First-principles data

crystal  symmetry  case  theory  surface energy [J/m2]
barium magnesium fluoride (010)  Cmcm  21.6 Å film  PET-OMAD-S (machine-learned potential)  0.25